DFT results

one-shot HSE06 on r2SCAN+rVV10 orbitals and geometries run on a free-standing (001) film of 8 cation layers cut from tetragonal (P42/nmc) ZrO2, indexed on a 3.6 × 3.6 × 5.2 Å cell, with 2 × (O replaced by 2 F) on each face per 26 Å² cell (remark: not checked against measurements; the film left that phase as it relaxed, and what it became depends on the search) finished: surface excess energy per unit area, averaged over the top and bottom surfaces and referenced to the crystal and free HF and H₂O at 0 K = -1.202 J/m², E_form referenced to monoclinic P21/c bulk and free molecular HF and H₂O at 0 K = -145.8 meV per cation, ΔE per O → 2 F exchange vs. the bare slab (HF in, H₂O out, negative if favorable) = -1.994 eV
PBEsol on r2SCAN+rVV10 geometries run on free-standing (001) slab of polar orthorhombic (Pca21) Hf₀.₅Zr₀.₅O₂ with 6 cation layers, polar axis c, Hf and Zr in alternate planes, at -3% biaxial strain, bare, faces named by its polarization as cut (remark: not checked against measurements; the film left that phase as it relaxed, and what it became depends on the search) finished: (E_slab − N·E_bulk)/(2A), with E_bulk at the same strain as the slab = 1.399 J/m², energy relative to the unstrained bulk monoclinic (P21/c) phase = 503.3 meV per cation, difference in vacuum energy level, positively poled face minus negatively poled face = 0.00 eV
r2SCAN on r2SCAN+rVV10 geometries run on suspended 3-cation-layer-thick membrane cut parallel to the (011) plane of polar orthorhombic HfO₂ (Pmn2_1), indexed to lattice parameters 3.4, 5.1 and 3.8 Å, clean slab, sides designated by its bulk-truncated polarization (remark: not checked against measurements; the film left that phase as it relaxed, and what it became depends on the search) finished: surface excess energy per unit area relative to the parent crystal, averaged over both sides = 1.063 J/m², ΔE_tot w.r.t. the bulk P21/c phase = 605.3 meV per cation, difference in vacuum energy level, positively poled face minus negatively poled face = 0.00 eV